Simulation summary

crystal  space group  system  method  remark  result
Ge (Fd-3m) with Sn on 0.463% of the Ge sites (2.0×10²⁰ cm⁻³)  -  periodic array of neutral dopants, at the undoped r2SCAN lattice, no spin-orbit coupling, conduction band edge taken at L  DFT-r2SCAN  not checked against measurements  M<sub>rms</sub>·V<sub>cell</sub> for dopant scattering of electrons (q = 1.11 Å⁻¹, states 0.03 eV from E<sub>c</sub>) 35 eV Å³
NiAl  Pm-3m  step along [001] on the (110) surface, unreconstructed, one layer high  DFT-PBEsol  the same calculation in r2SCAN+rVV10 missed its lab check  line energy of an isolated step (extrapolated from terraces 6.1 to 14.2 Å wide) 97.7 meV/Å